Calculations on a top Ga atom (originally bonded to 5 F) carrying 1 OiPr (the surface has 1 F fewer) on fivefold site on the (01-12) surface of GaF3 (in-plane supercell area: 2.01 nm2) with r2SCAN+rVV10 yield a net Bader charge on the Ga atom of 2.17 e, a Σq_Bader over the ligands of -0.53 e, an outward displacement Δz of the gallium atom of 0.07 Å, a smallest bond length linking the gallium atom to the surface of 1.84 Å and a remaining surface coordination of the Ga atom, ligands excluded of 4. Calculations on tin-site gallium in inverse spinel dizinc stannate (P4_122) with r²SCAN yield a Bader charge on Ga for defect charge state q = +1 of 1.99 e, a Bader charge on Ga for defect charge state q = 0 of 1.99 e and a Bader charge on Ga for defect charge state q = -1 of 1.98 e.